Computed values

Compound; Space group; Theory; V/N [Å^3/atom]
RbPtAs; P2_1/c; DFT (r2SCAN); 28.1